We ran r²SCAN on IrO2 in P42/mnm (-1.2% biaxial strain in the (110) plane) and found that its strain perpendicular to the (110) plane is 0.669 %.